First-principles data

Li3MgNpO6 (C2), element: Np by harmonic phonons in HSE06 (as a correction to r2SCAN's) → lowest ω_opt(Γ) from HSE06 (< 0 if imaginary) -16 cm^-1, maximum HSE06 phonon frequency at Γ (no NAC) 778 cm^-1, lowest phonon frequency at cell-doubling wavevectors (HSE06, negative if imaginary) -66 cm^-1, wavenumber of the largest imaginary mode at the HSE06 level (written as negative, 0 if absent) -66 cm^-1, maximum phonon frequency (HSE06) 793 cm^-1